Simulation summary

Task: estimate the MACE-MPA-0 (machine-learned potential) result for tetragonal FePt4AgGa2 (space group P4/mmm) (remark: not the ground state).
Answer: mean atomic volume 15.2 Å^3/atom

Task: estimate the rVV10 result for rhombohedral VSn2S6 (space group R-3).
Answer: near-Fermi-level density of states (DOS, window half-width ≈ 0.2 eV) 0.466 states/eV per atom